Simulation summary

Crystal	System	Theory	Remark	ΔE_elec of reaction [eV]	ΔG at 200 °C with each gas at 1 bar [eV]	ΔG at 300 °C with each gas at 1 bar [eV]	ΔG at 400 °C with each gas at 1 bar [eV]
reaction 1/3 [MoF5]3(g) + 5 HCOOH(g) → Mo(s) + 5 CO2(g) + 5/2 H2(g) + 5 HF(g)	-	rev-vdW-DF2	this method missed its lab check, putting depositions too far uphill	1.44	-3.43	-4.30	-5.19
reaction Rh(CH2CHCHCH2)Cp(g) + 47/2 O3(g) → Rh(s) + 9 CO2(g) + 47/2 O2(g) + 11/2 H2O(g)	-	r2SCAN+rVV10//rev-vdW-DF2	this method missed its lab check, putting depositions too far uphill	-91.99	-100.81	-102.76	-104.65
the reaction Ru(acac)3(g) + 3/2 CH3CH2OH(g) → Ru(s) + 3/2 CH3CHO(g) + 6 C2H4(g) + 3 CO2(g)	acac: acetylacetonate	RPBE//rev-vdW-DF2	this method missed its lab check, putting depositions too far uphill	1.80	-4.83	-6.07	-7.30